Relaxed structures from a DFT study of these cases:
- a 2-atom Sb cluster on Ru(0001), with a quarter layer of O in hcp hollows (2×2)
- a single Sb adatom on Ru(0001), with a quarter layer of O in hcp hollows (2×2)
- a 3-atom Sb cluster on Ru(0001), with a quarter layer of O in hcp hollows (2×2)
- a 4-atom Sb cluster on Ru(0001), with a quarter layer of O in hcp hollows (2×2)
- a 5-atom Sb cluster on Ru(0001), with a quarter layer of O in hcp hollows (2×2)
- a 6-atom Sb cluster on Ru(0001), with a quarter layer of O in hcp hollows (2×2)

They can include metastable forms and reference structures, such as a clean host or a free molecule. Learned potentials proposed many of the starting structures, and made any amorphous part.

A slab (O4Ru64Sb4), relaxed in PBEsol with the first 32 atoms held:
72
Lattice="10.788 0 0 -5.394 9.3427 0 0 0 26" pbc="T T F"
Ru -0.004 1.56 2
Ru 2.693 1.56 2
Ru 5.39 1.56 2
Ru 8.087 1.56 2
Ru -1.353 3.896 2
Ru 1.344 3.896 2
Ru 4.041 3.896 2
Ru 6.738 3.896 2
Ru -2.701 6.231 2
Ru -0.004 6.231 2
Ru 2.693 6.231 2
Ru 5.39 6.231 2
Ru -4.05 8.567 2
Ru -1.353 8.567 2
Ru 1.344 8.567 2
Ru 4.041 8.567 2
Ru 1.344 0.781 4.126
Ru 4.041 0.781 4.126
Ru 6.738 0.781 4.126
Ru 9.435 0.781 4.126
Ru -0.004 3.117 4.126
Ru 2.693 3.117 4.126
Ru 5.39 3.117 4.126
Ru 8.087 3.117 4.126
Ru -1.353 5.453 4.126
Ru 1.344 5.453 4.126
Ru 4.041 5.453 4.126
Ru 6.738 5.453 4.126
Ru -2.701 7.788 4.126
Ru -0.004 7.788 4.126
Ru 2.693 7.788 4.126
Ru 5.39 7.788 4.126
Ru -0.004 1.567 6.185
Ru 5.39 1.56 6.202
Ru -1.333 3.906 6.247
Ru 1.325 3.907 6.247
Ru -2.695 6.228 6.186
Ru -0.004 6.209 6.247
Ru 2.686 6.227 6.185
Ru 5.39 6.211 6.242
Ru -4.032 8.577 6.242
Ru 4.023 8.577 6.241
Ru 2.693 1.538 6.268
Ru 8.086 1.538 6.268
Ru 4.06 3.906 6.268
Ru 6.719 3.906 6.268
Ru -1.371 8.578 6.268
Ru 1.363 8.578 6.268
Ru 2.678 3.125 8.272
Ru 8.101 3.125 8.272
Ru -0.004 3.216 8.331
Ru -1.266 5.403 8.331
Ru 1.258 5.403 8.332
Ru -0.004 7.771 8.272
Ru 5.389 7.788 8.259
Ru 1.389 0.76 8.385
Ru 3.992 0.753 8.383
Ru 6.788 0.753 8.384
Ru 9.39 0.76 8.384
Ru 5.39 3.174 8.383
Ru 4.082 5.424 8.385
Ru 6.697 5.424 8.385
Ru -2.697 7.838 8.386
Ru 2.689 7.838 8.385
O 5.39 1.56 9.529
O -0.004 1.681 9.513
O -2.596 6.17 9.513
O 2.588 6.171 9.514
Sb 5.389 4.709 10.585
Sb -2.731 9.329 10.585
Sb 2.727 9.326 10.584
Sb 5.397 7.786 10.786

A slab (O4Ru64Sb4), relaxed in RPBE with the first 32 atoms held:
72
Lattice="10.788 0 0 -5.394 9.3427 0 0 0 26" pbc="T T F"
Ru -0.004 1.56 2
Ru 2.693 1.56 2
Ru 5.39 1.56 2
Ru 8.087 1.56 2
Ru -1.353 3.896 2
Ru 1.344 3.896 2
Ru 4.041 3.896 2
Ru 6.738 3.896 2
Ru -2.701 6.231 2
Ru -0.004 6.231 2
Ru 2.693 6.231 2
Ru 5.39 6.231 2
Ru -4.05 8.567 2
Ru -1.353 8.567 2
Ru 1.344 8.567 2
Ru 4.041 8.567 2
Ru 1.344 0.781 4.126
Ru 4.041 0.781 4.126
Ru 6.738 0.781 4.126
Ru 9.435 0.781 4.126
Ru -0.004 3.117 4.126
Ru 2.693 3.117 4.126
Ru 5.39 3.117 4.126
Ru 8.087 3.117 4.126
Ru -1.353 5.453 4.126
Ru 1.344 5.453 4.126
Ru 4.041 5.453 4.126
Ru 6.738 5.453 4.126
Ru -2.701 7.788 4.126
Ru -0.004 7.788 4.126
Ru 2.693 7.788 4.126
Ru 5.39 7.788 4.126
Ru 5.39 1.56 6.248
Ru 2.694 1.542 6.305
Ru 8.086 1.542 6.305
Ru -0.004 1.576 6.268
Ru -1.327 3.91 6.341
Ru 1.319 3.91 6.341
Ru 4.062 3.904 6.29
Ru 6.718 3.905 6.29
Ru -2.694 6.229 6.269
Ru 2.685 6.229 6.269
Ru 5.39 6.213 6.3
Ru -4.036 8.577 6.299
Ru -1.367 8.575 6.292
Ru 1.358 8.575 6.292
Ru 4.028 8.577 6.299
Ru -0.004 6.199 6.368
Ru 5.39 7.79 8.332
Ru 1.419 0.726 8.428
Ru 3.977 0.738 8.447
Ru 6.803 0.738 8.447
Ru 9.36 0.726 8.429
Ru 2.717 3.101 8.377
Ru 8.062 3.102 8.377
Ru 5.39 3.193 8.435
Ru 4.129 5.414 8.423
Ru 6.651 5.414 8.423
Ru -0.004 7.82 8.384
Ru -2.711 7.88 8.429
Ru 2.702 7.88 8.429
Ru -0.004 3.113 8.672
Ru -1.339 5.462 8.663
Ru 1.331 5.462 8.664
O 5.39 1.568 9.641
O -0.004 1.28 9.7
O -2.947 6.36 9.693
O 2.94 6.36 9.692
Sb -1.747 3.681 10.747
Sb 1.74 3.681 10.747
Sb -0.004 6.654 10.721
Sb -0.004 3.224 12.895

A slab (O4Ru64Sb4), relaxed in PBEsol with the first 32 atoms held:
72
Lattice="10.788 0 0 -5.394 9.3427 0 0 0 26" pbc="T T F"
Ru -0.004 1.56 2
Ru 2.693 1.56 2
Ru 5.39 1.56 2
Ru 8.087 1.56 2
Ru -1.353 3.896 2
Ru 1.344 3.896 2
Ru 4.041 3.896 2
Ru 6.738 3.896 2
Ru -2.701 6.231 2
Ru -0.004 6.231 2
Ru 2.693 6.231 2
Ru 5.39 6.231 2
Ru -4.05 8.567 2
Ru -1.353 8.567 2
Ru 1.344 8.567 2
Ru 4.041 8.567 2
Ru 1.344 0.781 4.126
Ru 4.041 0.781 4.126
Ru 6.738 0.781 4.126
Ru 9.435 0.781 4.126
Ru -0.004 3.117 4.126
Ru 2.693 3.117 4.126
Ru 5.39 3.117 4.126
Ru 8.087 3.117 4.126
Ru -1.353 5.453 4.126
Ru 1.344 5.453 4.126
Ru 4.041 5.453 4.126
Ru 6.738 5.453 4.126
Ru -2.701 7.788 4.126
Ru -0.004 7.788 4.126
Ru 2.693 7.788 4.126
Ru 5.39 7.788 4.126
Ru 2.693 1.534 6.244
Ru 8.087 1.534 6.244
Ru -0.004 1.573 6.22
Ru 5.39 1.561 6.205
Ru 4.067 3.908 6.233
Ru 6.712 3.908 6.233
Ru -2.696 6.23 6.221
Ru 2.687 6.23 6.221
Ru 5.39 6.214 6.244
Ru -4.038 8.577 6.242
Ru -1.372 8.577 6.235
Ru 1.363 8.577 6.235
Ru 4.029 8.577 6.243
Ru -1.327 3.911 6.271
Ru 1.319 3.911 6.271
Ru -0.004 6.197 6.295
Ru 5.39 7.791 8.242
Ru 1.424 0.724 8.328
Ru 3.973 0.735 8.339
Ru 6.806 0.735 8.339
Ru 9.355 0.724 8.328
Ru 2.725 3.096 8.265
Ru 8.054 3.096 8.265
Ru 5.39 3.199 8.331
Ru 4.135 5.412 8.324
Ru 6.645 5.412 8.324
Ru -0.004 7.824 8.274
Ru -2.71 7.888 8.329
Ru 2.701 7.888 8.329
Ru -0.004 3.117 8.502
Ru -1.336 5.461 8.502
Ru 1.328 5.461 8.503
O -0.004 1.329 9.532
O 5.39 1.565 9.474
O -2.906 6.341 9.523
O 2.898 6.341 9.523
Sb -1.713 3.698 10.539
Sb 1.704 3.698 10.539
Sb -0.004 6.604 10.541
Sb -0.004 3.344 12.67

A slab (O4Ru64Sb5), relaxed in r2SCAN+rVV10 with the first 32 atoms held:
73
Lattice="10.788 0 0 -5.394 9.3427 0 0 0 26" pbc="T T F"
Ru -0.004 1.56 2
Ru 2.693 1.56 2
Ru 5.39 1.56 2
Ru 8.087 1.56 2
Ru -1.353 3.896 2
Ru 1.344 3.896 2
Ru 4.041 3.896 2
Ru 6.738 3.896 2
Ru -2.701 6.231 2
Ru -0.004 6.231 2
Ru 2.693 6.231 2
Ru 5.39 6.231 2
Ru -4.05 8.567 2
Ru -1.353 8.567 2
Ru 1.344 8.567 2
Ru 4.041 8.567 2
Ru 1.344 0.781 4.126
Ru 4.041 0.781 4.126
Ru 6.738 0.781 4.126
Ru 9.435 0.781 4.126
Ru -0.004 3.117 4.126
Ru 2.693 3.117 4.126
Ru 5.39 3.117 4.126
Ru 8.087 3.117 4.126
Ru -1.353 5.453 4.126
Ru 1.344 5.453 4.126
Ru 4.041 5.453 4.126
Ru 6.738 5.453 4.126
Ru -2.701 7.788 4.126
Ru -0.004 7.788 4.126
Ru 2.693 7.788 4.126
Ru 5.39 7.788 4.126
Ru 2.702 1.528 6.234
Ru 8.098 1.546 6.241
Ru 0.004 1.562 6.197
Ru 5.39 1.565 6.23
Ru -1.349 3.901 6.231
Ru 1.326 3.904 6.215
Ru 6.715 3.914 6.249
Ru -2.709 6.239 6.221
Ru -0.011 6.213 6.216
Ru 2.695 6.226 6.205
Ru 1.371 8.575 6.223
Ru 4.057 3.897 6.253
Ru 5.384 6.227 6.305
Ru -4.048 8.57 6.32
Ru -1.361 8.575 6.266
Ru 4.047 8.573 6.283
Ru 6.821 0.745 8.319
Ru 2.661 3.094 8.267
Ru 8.071 3.123 8.251
Ru 0.002 3.231 8.304
Ru -1.261 5.383 8.311
Ru 1.238 5.407 8.301
Ru 0.022 7.776 8.273
Ru 1.395 0.792 8.404
Ru 4.032 0.764 8.44
Ru 9.393 0.809 8.387
Ru 5.41 3.168 8.422
Ru 6.69 5.402 8.416
Ru 2.651 7.841 8.369
Ru 4.038 5.415 8.464
Ru -2.682 7.812 8.482
Ru 5.372 7.803 8.51
O -0.014 1.758 9.532
O -2.583 6.05 9.541
O 2.479 6.213 9.535
O 5.597 1.561 9.586
Sb 3.75 3.546 10.529
Sb -0.955 8.493 10.549
Sb 3.569 8.82 10.574
Sb 5.435 6.041 10.663
Sb -3.906 8.851 10.668

A slab (O4Ru64Sb5), relaxed in r2SCAN+rVV10 with the first 32 atoms held:
73
Lattice="10.788 0 0 -5.394 9.3427 0 0 0 26" pbc="T T F"
Ru -0.004 1.56 2
Ru 2.693 1.56 2
Ru 5.39 1.56 2
Ru 8.087 1.56 2
Ru -1.353 3.896 2
Ru 1.344 3.896 2
Ru 4.041 3.896 2
Ru 6.738 3.896 2
Ru -2.701 6.231 2
Ru -0.004 6.231 2
Ru 2.693 6.231 2
Ru 5.39 6.231 2
Ru -4.05 8.567 2
Ru -1.353 8.567 2
Ru 1.344 8.567 2
Ru 4.041 8.567 2
Ru 1.344 0.781 4.126
Ru 4.041 0.781 4.126
Ru 6.738 0.781 4.126
Ru 9.435 0.781 4.126
Ru -0.004 3.117 4.126
Ru 2.693 3.117 4.126
Ru 5.39 3.117 4.126
Ru 8.087 3.117 4.126
Ru -1.353 5.453 4.126
Ru 1.344 5.453 4.126
Ru 4.041 5.453 4.126
Ru 6.738 5.453 4.126
Ru -2.701 7.788 4.126
Ru -0.004 7.788 4.126
Ru 2.693 7.788 4.126
Ru 5.39 7.788 4.126
Ru -0.009 1.55 6.234
Ru 5.39 1.55 6.229
Ru -1.342 3.902 6.227
Ru 1.329 3.905 6.223
Ru 4.059 3.911 6.229
Ru 6.726 3.909 6.23
Ru -2.702 6.224 6.202
Ru -0.004 6.213 6.232
Ru 2.694 6.234 6.221
Ru -1.373 8.58 6.229
Ru 2.698 1.549 6.262
Ru 8.085 1.542 6.27
Ru 5.394 6.233 6.276
Ru -4.034 8.57 6.273
Ru 1.359 8.571 6.261
Ru 4.026 8.57 6.288
Ru 2.691 3.141 8.278
Ru 8.083 3.126 8.29
Ru -0.012 3.228 8.307
Ru 5.39 3.232 8.314
Ru -1.266 5.393 8.325
Ru 1.25 5.381 8.329
Ru 4.131 5.387 8.342
Ru 6.665 5.396 8.348
Ru -0.039 7.775 8.272
Ru 1.397 0.76 8.446
Ru 3.994 0.757 8.409
Ru -2.678 7.795 8.379
Ru 5.402 7.768 8.382
Ru 6.762 0.754 8.477
Ru 9.38 0.75 8.484
Ru 2.674 7.783 8.491
O 0.006 1.732 9.53
O 2.684 5.98 9.529
O -2.659 6.058 9.518
O 5.35 1.731 9.552
Sb 8.037 1.849 10.582
Sb 2.798 1.886 10.551
Sb 0.955 8.383 10.562
Sb -3.693 8.503 10.647
Sb 4.08 8.44 10.672

A slab (O4Ru64Sb5), relaxed in r2SCAN+rVV10 with the first 32 atoms held:
73
Lattice="10.788 0 0 -5.394 9.3427 0 0 0 26" pbc="T T F"
Ru -0.004 1.56 2
Ru 2.693 1.56 2
Ru 5.39 1.56 2
Ru 8.087 1.56 2
Ru -1.353 3.896 2
Ru 1.344 3.896 2
Ru 4.041 3.896 2
Ru 6.738 3.896 2
Ru -2.701 6.231 2
Ru -0.004 6.231 2
Ru 2.693 6.231 2
Ru 5.39 6.231 2
Ru -4.05 8.567 2
Ru -1.353 8.567 2
Ru 1.344 8.567 2
Ru 4.041 8.567 2
Ru 1.344 0.781 4.126
Ru 4.041 0.781 4.126
Ru 6.738 0.781 4.126
Ru 9.435 0.781 4.126
Ru -0.004 3.117 4.126
Ru 2.693 3.117 4.126
Ru 5.39 3.117 4.126
Ru 8.087 3.117 4.126
Ru -1.353 5.453 4.126
Ru 1.344 5.453 4.126
Ru 4.041 5.453 4.126
Ru 6.738 5.453 4.126
Ru -2.701 7.788 4.126
Ru -0.004 7.788 4.126
Ru 2.693 7.788 4.126
Ru 5.39 7.788 4.126
Ru -0.002 1.559 6.195
Ru 5.383 1.562 6.192
Ru -2.707 6.236 6.193
Ru 2.689 6.233 6.201
Ru 2.693 1.539 6.261
Ru 8.086 1.543 6.265
Ru -1.339 3.905 6.266
Ru 1.319 3.906 6.266
Ru 4.06 3.903 6.267
Ru 6.714 3.91 6.251
Ru -0.01 6.21 6.273
Ru 5.393 6.212 6.267
Ru -4.031 8.577 6.261
Ru -1.374 8.579 6.259
Ru 1.36 8.582 6.273
Ru 4.02 8.584 6.266
Ru 1.435 0.729 8.347
Ru 2.687 3.105 8.281
Ru 8.074 3.125 8.313
Ru -0.016 7.795 8.285
Ru 5.397 7.799 8.281
Ru 3.953 0.733 8.352
Ru 9.388 0.747 8.394
Ru 6.776 0.759 8.418
Ru 0.002 3.175 8.395
Ru 5.387 3.16 8.39
Ru -1.315 5.432 8.419
Ru 1.294 5.426 8.366
Ru 4.056 5.445 8.378
Ru 6.699 5.434 8.389
Ru 2.69 7.846 8.367
Ru -2.704 7.889 8.353
O 0.099 1.5 9.529
O 5.282 1.51 9.548
O -2.713 6.349 9.548
O 2.658 6.252 9.54
Sb 5.333 4.707 10.537
Sb 0.052 4.74 10.605
Sb 2.666 9.272 10.602
Sb 8.479 2.903 10.905
Sb 6.715 3.946 12.749

A slab (O4Ru64Sb5), relaxed in RPBE with the first 32 atoms held:
73
Lattice="10.788 0 0 -5.394 9.3427 0 0 0 26" pbc="T T F"
Ru -0.004 1.56 2
Ru 2.693 1.56 2
Ru 5.39 1.56 2
Ru 8.087 1.56 2
Ru -1.353 3.896 2
Ru 1.344 3.896 2
Ru 4.041 3.896 2
Ru 6.738 3.896 2
Ru -2.701 6.231 2
Ru -0.004 6.231 2
Ru 2.693 6.231 2
Ru 5.39 6.231 2
Ru -4.05 8.567 2
Ru -1.353 8.567 2
Ru 1.344 8.567 2
Ru 4.041 8.567 2
Ru 1.344 0.781 4.126
Ru 4.041 0.781 4.126
Ru 6.738 0.781 4.126
Ru 9.435 0.781 4.126
Ru -0.004 3.117 4.126
Ru 2.693 3.117 4.126
Ru 5.39 3.117 4.126
Ru 8.087 3.117 4.126
Ru -1.353 5.453 4.126
Ru 1.344 5.453 4.126
Ru 4.041 5.453 4.126
Ru 6.738 5.453 4.126
Ru -2.701 7.788 4.126
Ru -0.004 7.788 4.126
Ru 2.693 7.788 4.126
Ru 5.39 7.788 4.126
Ru -2.702 6.226 6.241
Ru 2.696 1.549 6.315
Ru 8.085 1.543 6.323
Ru -0.008 1.551 6.273
Ru 5.391 1.55 6.27
Ru -1.345 3.9 6.274
Ru 1.331 3.904 6.269
Ru 4.057 3.91 6.276
Ru 6.729 3.906 6.278
Ru -0.004 6.219 6.28
Ru 2.695 6.235 6.258
Ru 5.394 6.238 6.327
Ru -4.04 8.57 6.333
Ru -1.369 8.578 6.283
Ru 1.355 8.57 6.314
Ru 4.029 8.569 6.348
Ru 2.69 3.138 8.365
Ru 8.085 3.124 8.382
Ru -0.012 3.211 8.39
Ru 5.39 3.213 8.398
Ru -1.275 5.397 8.412
Ru 1.262 5.386 8.417
Ru 4.12 5.391 8.43
Ru 6.676 5.399 8.437
Ru -0.036 7.773 8.366
Ru 4.002 0.763 8.512
Ru -2.678 7.785 8.484
Ru 5.402 7.764 8.478
Ru 1.389 0.765 8.56
Ru 6.758 0.758 8.599
Ru 9.389 0.755 8.601
Ru 2.676 7.776 8.613
O 0.01 1.754 9.692
O 5.346 1.751 9.717
O -2.656 6.042 9.67
O 2.685 5.96 9.683
Sb 2.802 1.917 10.697
Sb 8.036 1.869 10.735
Sb 0.932 8.37 10.712
Sb 4.082 8.439 10.836
Sb -3.662 8.499 10.805

A slab (O4Ru64Sb5), relaxed in PBEsol with the first 32 atoms held:
73
Lattice="10.788 0 0 -5.394 9.3427 0 0 0 26" pbc="T T F"
Ru -0.004 1.56 2
Ru 2.693 1.56 2
Ru 5.39 1.56 2
Ru 8.087 1.56 2
Ru -1.353 3.896 2
Ru 1.344 3.896 2
Ru 4.041 3.896 2
Ru 6.738 3.896 2
Ru -2.701 6.231 2
Ru -0.004 6.231 2
Ru 2.693 6.231 2
Ru 5.39 6.231 2
Ru -4.05 8.567 2
Ru -1.353 8.567 2
Ru 1.344 8.567 2
Ru 4.041 8.567 2
Ru 1.344 0.781 4.126
Ru 4.041 0.781 4.126
Ru 6.738 0.781 4.126
Ru 9.435 0.781 4.126
Ru -0.004 3.117 4.126
Ru 2.693 3.117 4.126
Ru 5.39 3.117 4.126
Ru 8.087 3.117 4.126
Ru -1.353 5.453 4.126
Ru 1.344 5.453 4.126
Ru 4.041 5.453 4.126
Ru 6.738 5.453 4.126
Ru -2.701 7.788 4.126
Ru -0.004 7.788 4.126
Ru 2.693 7.788 4.126
Ru 5.39 7.788 4.126
Ru -0.008 1.552 6.226
Ru 5.39 1.552 6.222
Ru -1.341 3.901 6.221
Ru 1.33 3.904 6.218
Ru 4.059 3.91 6.224
Ru 6.727 3.907 6.225
Ru -2.702 6.224 6.196
Ru -0.004 6.214 6.227
Ru 2.695 6.233 6.214
Ru -1.371 8.579 6.223
Ru 8.085 1.544 6.259
Ru 2.698 1.55 6.253
Ru 5.394 6.233 6.266
Ru -4.037 8.57 6.263
Ru 1.356 8.57 6.251
Ru 4.028 8.569 6.277
Ru 2.691 3.142 8.269
Ru 8.084 3.13 8.279
Ru -0.011 3.221 8.3
Ru 5.389 3.224 8.307
Ru -1.272 5.397 8.312
Ru 1.256 5.386 8.318
Ru 4.125 5.391 8.329
Ru 6.671 5.4 8.333
Ru -0.038 7.773 8.262
Ru 1.395 0.761 8.426
Ru 3.999 0.757 8.392
Ru -2.677 7.79 8.358
Ru 5.403 7.766 8.367
Ru 6.761 0.758 8.452
Ru 9.386 0.754 8.46
Ru 2.675 7.785 8.464
O 0.008 1.723 9.521
O 5.353 1.72 9.545
O 2.686 5.998 9.514
O -2.661 6.067 9.506
Sb 2.798 1.873 10.526
Sb 0.969 8.398 10.537
Sb 8.037 1.844 10.554
Sb 4.077 8.447 10.642
Sb -3.706 8.495 10.615

A slab (O4Ru64Sb5), relaxed in RPBE with the first 32 atoms held:
73
Lattice="10.788 0 0 -5.394 9.3427 0 0 0 26" pbc="T T F"
Ru -0.004 1.56 2
Ru 2.693 1.56 2
Ru 5.39 1.56 2
Ru 8.087 1.56 2
Ru -1.353 3.896 2
Ru 1.344 3.896 2
Ru 4.041 3.896 2
Ru 6.738 3.896 2
Ru -2.701 6.231 2
Ru -0.004 6.231 2
Ru 2.693 6.231 2
Ru 5.39 6.231 2
Ru -4.05 8.567 2
Ru -1.353 8.567 2
Ru 1.344 8.567 2
Ru 4.041 8.567 2
Ru 1.344 0.781 4.126
Ru 4.041 0.781 4.126
Ru 6.738 0.781 4.126
Ru 9.435 0.781 4.126
Ru -0.004 3.117 4.126
Ru 2.693 3.117 4.126
Ru 5.39 3.117 4.126
Ru 8.087 3.117 4.126
Ru -1.353 5.453 4.126
Ru 1.344 5.453 4.126
Ru 4.041 5.453 4.126
Ru 6.738 5.453 4.126
Ru -2.701 7.788 4.126
Ru -0.004 7.788 4.126
Ru 2.693 7.788 4.126
Ru 5.39 7.788 4.126
Ru -0.004 1.56 6.236
Ru 5.385 1.564 6.234
Ru -2.707 6.233 6.234
Ru 2.691 6.232 6.244
Ru 2.692 1.545 6.306
Ru 8.085 1.55 6.325
Ru -1.345 3.901 6.325
Ru 1.321 3.906 6.319
Ru 4.057 3.901 6.318
Ru 6.72 3.906 6.31
Ru -0.009 6.213 6.327
Ru 5.392 6.215 6.318
Ru -4.037 8.575 6.306
Ru -1.368 8.576 6.305
Ru 1.358 8.58 6.327
Ru 4.021 8.582 6.319
Ru 1.425 0.734 8.436
Ru 3.957 0.737 8.441
Ru 2.687 3.107 8.367
Ru 8.071 3.126 8.428
Ru -0.018 7.796 8.372
Ru 5.396 7.799 8.367
Ru -2.705 7.883 8.441
Ru 6.763 0.762 8.528
Ru 9.399 0.751 8.502
Ru 5.382 3.15 8.499
Ru 0.003 3.164 8.503
Ru -1.324 5.441 8.529
Ru 1.303 5.433 8.468
Ru 4.049 5.449 8.475
Ru 6.705 5.443 8.498
Ru 2.69 7.834 8.469
O 0.112 1.493 9.684
O 5.262 1.5 9.702
O 2.662 6.249 9.695
O -2.714 6.371 9.702
Sb 0.055 4.74 10.745
Sb 5.334 4.706 10.69
Sb 2.666 9.266 10.743
Sb 8.446 2.917 11.08
Sb 6.676 3.949 12.992

A slab (O4Ru64Sb5), relaxed in PBEsol with the first 32 atoms held:
73
Lattice="10.788 0 0 -5.394 9.3427 0 0 0 26" pbc="T T F"
Ru -0.004 1.56 2
Ru 2.693 1.56 2
Ru 5.39 1.56 2
Ru 8.087 1.56 2
Ru -1.353 3.896 2
Ru 1.344 3.896 2
Ru 4.041 3.896 2
Ru 6.738 3.896 2
Ru -2.701 6.231 2
Ru -0.004 6.231 2
Ru 2.693 6.231 2
Ru 5.39 6.231 2
Ru -4.05 8.567 2
Ru -1.353 8.567 2
Ru 1.344 8.567 2
Ru 4.041 8.567 2
Ru 1.344 0.781 4.126
Ru 4.041 0.781 4.126
Ru 6.738 0.781 4.126
Ru 9.435 0.781 4.126
Ru -0.004 3.117 4.126
Ru 2.693 3.117 4.126
Ru 5.39 3.117 4.126
Ru 8.087 3.117 4.126
Ru -1.353 5.453 4.126
Ru 1.344 5.453 4.126
Ru 4.041 5.453 4.126
Ru 6.738 5.453 4.126
Ru -2.701 7.788 4.126
Ru -0.004 7.788 4.126
Ru 2.693 7.788 4.126
Ru 5.39 7.788 4.126
Ru -0.001 1.558 6.191
Ru 5.383 1.562 6.187
Ru 6.716 3.909 6.241
Ru -2.706 6.236 6.188
Ru 2.691 6.232 6.197
Ru -1.371 8.577 6.25
Ru 2.693 1.541 6.252
Ru 8.086 1.544 6.255
Ru -1.34 3.904 6.255
Ru 1.321 3.905 6.258
Ru 4.058 3.902 6.259
Ru -0.008 6.212 6.264
Ru 5.392 6.214 6.258
Ru -4.033 8.576 6.252
Ru 1.359 8.58 6.264
Ru 4.021 8.582 6.258
Ru 1.429 0.732 8.334
Ru 3.957 0.735 8.338
Ru 2.687 3.105 8.273
Ru 8.072 3.125 8.297
Ru -0.016 7.795 8.276
Ru 5.397 7.8 8.272
Ru -2.704 7.885 8.338
Ru 9.391 0.749 8.379
Ru 6.772 0.761 8.399
Ru 0.002 3.171 8.38
Ru 5.387 3.154 8.372
Ru -1.318 5.434 8.401
Ru 1.299 5.429 8.355
Ru 4.054 5.446 8.367
Ru 6.704 5.437 8.371
Ru 2.691 7.84 8.356
O 0.095 1.503 9.514
O 5.285 1.51 9.529
O 2.662 6.249 9.533
O -2.711 6.346 9.529
Sb 5.349 4.698 10.515
Sb 0.047 4.738 10.58
Sb 2.664 9.276 10.577
Sb 8.478 2.901 10.876
Sb 6.725 3.934 12.734

A slab (O4Ru64Sb6), relaxed in r2SCAN+rVV10 with the first 32 atoms held:
74
Lattice="10.788 0 0 -5.394 9.3427 0 0 0 26" pbc="T T F"
Ru -0.004 1.56 2
Ru 2.693 1.56 2
Ru 5.39 1.56 2
Ru 8.087 1.56 2
Ru -1.353 3.896 2
Ru 1.344 3.896 2
Ru 4.041 3.896 2
Ru 6.738 3.896 2
Ru -2.701 6.231 2
Ru -0.004 6.231 2
Ru 2.693 6.231 2
Ru 5.39 6.231 2
Ru -4.05 8.567 2
Ru -1.353 8.567 2
Ru 1.344 8.567 2
Ru 4.041 8.567 2
Ru 1.344 0.781 4.126
Ru 4.041 0.781 4.126
Ru 6.738 0.781 4.126
Ru 9.435 0.781 4.126
Ru -0.004 3.117 4.126
Ru 2.693 3.117 4.126
Ru 5.39 3.117 4.126
Ru 8.087 3.117 4.126
Ru -1.353 5.453 4.126
Ru 1.344 5.453 4.126
Ru 4.041 5.453 4.126
Ru 6.738 5.453 4.126
Ru -2.701 7.788 4.126
Ru -0.004 7.788 4.126
Ru 2.693 7.788 4.126
Ru 5.39 7.788 4.126
Ru 2.693 1.535 6.215
Ru -0.004 1.561 6.184
Ru 5.394 1.555 6.231
Ru 1.328 3.913 6.216
Ru -2.706 6.224 6.202
Ru 0.001 6.221 6.248
Ru 2.7 6.222 6.21
Ru -1.368 8.568 6.224
Ru 1.373 8.572 6.234
Ru 8.092 1.558 6.262
Ru -1.35 3.902 6.263
Ru 4.055 3.896 6.255
Ru 6.725 3.899 6.275
Ru 5.384 6.218 6.272
Ru -4.05 8.575 6.254
Ru 4.043 8.58 6.265
Ru 3.989 0.714 8.317
Ru 6.801 0.717 8.331
Ru 2.654 3.097 8.263
Ru -2.693 7.847 8.344
Ru -0.005 7.807 8.28
Ru 1.421 0.774 8.364
Ru 9.391 0.793 8.393
Ru 8.087 3.101 8.395
Ru 0.017 3.171 8.351
Ru -1.307 5.425 8.429
Ru 1.313 5.421 8.4
Ru 4.087 5.409 8.415
Ru 6.669 5.421 8.401
Ru 2.68 7.834 8.376
Ru 5.386 7.77 8.414
Ru 5.375 3.1 8.474
O 5.396 1.331 9.548
O 0.07 1.599 9.546
O -2.732 6.273 9.532
O 2.718 6.236 9.584
Sb 3.631 3.744 10.529
Sb 0.097 6.536 10.534
Sb -1.143 3.803 10.62
Sb 6.626 4.021 10.631
Sb -3.851 8.68 10.55
Sb 3.852 8.692 10.562

A slab (O4Ru64Sb6), relaxed in r2SCAN+rVV10 with the first 32 atoms held:
74
Lattice="10.788 0 0 -5.394 9.3427 0 0 0 26" pbc="T T F"
Ru -0.004 1.56 2
Ru 2.693 1.56 2
Ru 5.39 1.56 2
Ru 8.087 1.56 2
Ru -1.353 3.896 2
Ru 1.344 3.896 2
Ru 4.041 3.896 2
Ru 6.738 3.896 2
Ru -2.701 6.231 2
Ru -0.004 6.231 2
Ru 2.693 6.231 2
Ru 5.39 6.231 2
Ru -4.05 8.567 2
Ru -1.353 8.567 2
Ru 1.344 8.567 2
Ru 4.041 8.567 2
Ru 1.344 0.781 4.126
Ru 4.041 0.781 4.126
Ru 6.738 0.781 4.126
Ru 9.435 0.781 4.126
Ru -0.004 3.117 4.126
Ru 2.693 3.117 4.126
Ru 5.39 3.117 4.126
Ru 8.087 3.117 4.126
Ru -1.353 5.453 4.126
Ru 1.344 5.453 4.126
Ru 4.041 5.453 4.126
Ru 6.738 5.453 4.126
Ru -2.701 7.788 4.126
Ru -0.004 7.788 4.126
Ru 2.693 7.788 4.126
Ru 5.39 7.788 4.126
Ru -0.01 1.546 6.221
Ru 2.7 1.552 6.245
Ru 5.389 1.561 6.231
Ru -1.339 3.906 6.241
Ru 1.327 3.905 6.223
Ru 4.062 3.907 6.248
Ru -2.713 6.229 6.204
Ru -0.009 6.216 6.23
Ru 2.689 6.229 6.224
Ru -1.371 8.578 6.233
Ru 1.366 8.582 6.239
Ru 8.084 1.553 6.271
Ru 6.726 3.902 6.27
Ru 5.384 6.224 6.279
Ru -4.036 8.573 6.25
Ru 4.027 8.567 6.268
Ru -0.004 7.798 8.248
Ru 2.681 3.134 8.284
Ru 0.009 3.208 8.345
Ru 1.275 5.415 8.326
Ru -1.301 5.47 8.339
Ru 4.011 0.73 8.367
Ru 6.762 0.734 8.376
Ru 1.427 0.753 8.422
Ru 8.098 3.145 8.369
Ru 5.389 3.215 8.359
Ru 4.107 5.398 8.36
Ru 6.637 5.399 8.353
Ru -2.675 7.827 8.357
Ru 2.647 7.814 8.383
Ru 5.396 7.793 8.387
Ru 9.345 0.736 8.463
O 0.007 1.595 9.496
O 5.378 1.602 9.538
O 2.655 6.098 9.536
O -2.766 6.172 9.518
Sb 2.769 1.978 10.649
Sb -0.916 4.182 10.637
Sb 3.979 8.36 10.649
Sb 7.955 1.778 10.681
Sb -3.76 8.535 10.677
Sb 0.063 1.674 11.996
